r2SCAN+rVV10 gives orthorhombic perovskite BaTiO₃ (100) covered by MgF₂ (100), lattice match 2 a work of separation of 0.652 J/m², a shortest distance across of 1.97 Å and an interface dipole of 0.656 eV.
r2SCAN+rVV10 with HSE06 band edges predicts that Cu₂CdGeTe₄ (001) with a NiB (010) overlayer (remark: this method failed a lab check: a barrier's change between two metals on one substrate) has an electron barrier of 0.200 eV and a hole barrier of 0.326 eV.
r2SCAN+rVV10 gives BaCO₃ (001) covered by ZnRh₂O₄ (111) a work of separation of 1.48 J/m², a shortest distance across of 2.03 Å and an interface dipole of 1.81 eV.
r2SCAN+rVV10 with HSE06 band edges gives a MoTeSe/Mo₀.₂₅W₀.₇₅Se₂ heterobilayer an electron barrier from the lower sheet into the upper of -0.537 eV.
r2SCAN+rVV10 predicts that CaS (100) covered by Ba₄As₂O (001), lattice match 2 has a work of separation of 0.471 J/m², a shortest distance across of 3.13 Å and an interface dipole of -0.265 eV.
r2SCAN+rVV10 with HSE06 band edges gives the RuAs₂ (101)/InP (110) interface a valence offset (film less substrate) of 0.238 eV and a conduction offset (film less substrate) of -0.145 eV.
r2SCAN+rVV10 gives CuTe (001) covered by Ta (110) a work of separation of 2.31 J/m², a shortest distance across of 2.68 Å and a contact potential of 0.315 eV.
r2SCAN+rVV10 with HSE06 band edges predicts that the Sr₂Ge (100)/KBr (110) interface has a valence offset (film less substrate) of 4.21 eV and a conduction offset (film less substrate) of -0.526 eV.
r2SCAN+rVV10 with HSE06 band edges gives the RbNdS₂ (10-14)/La₄O₄Se₃ (110) interface (remark: 4f levels left out) a valence offset (film less substrate) of -0.0603 eV and a conduction offset (film less substrate) of 0.786 eV.
r2SCAN+rVV10 with HSE06 band edges predicts that the ZnSiO₃ (100)/WS₂ (0001) interface has a valence offset (film less substrate) of -1.37 eV and a conduction offset (film less substrate) of 2.67 eV.
r2SCAN+rVV10 with HSE06 band edges gives HgI2 on PtSTe an electron barrier from the lower sheet into the upper of -0.0596 eV.
DFT-r2SCAN predicts that RbY(SeO3)2 (Pnma) has a density of 4.04 g/cm³, an energy above competing phases of -35 meV/atom and a cohesive energy of 4.63 eV/atom.
HSE06+SOC predicts that Al0.0625Ga0.9375Sb/GaSb on InAs(001) has an electron barrier from the first layer into the second of -0.0148 eV, a hole barrier from the first layer into the second of -0.0267 eV, a computed first layer's gap of 0.652 eV and a computed second layer's gap of 0.610 eV.
r2SCAN+rVV10 with HSE06 band edges gives Pm-3m TmAu(100) on P63/mmc YSF(10-10) (remark: this method failed a lab check: a barrier's change between two metals on one substrate; 4f levels left out) an electron barrier of 0.0236 eV and a hole barrier of 3.51 eV.
r2SCAN+rVV10 gives rhombohedral Al₂O₃ (0001) covered by Sb₂TeSe₂ (0001) a work of separation of 0.418 J/m², a shortest distance across of 3.01 Å and an interface dipole of -0.882 eV.
r2SCAN+rVV10 with HSE06 band edges predicts that YF₃ (010) with an YSb (100) overlayer (remark: this method failed a lab check: a barrier's change between two metals on one substrate) has an electron barrier of 2.92 eV and a hole barrier of 7.40 eV.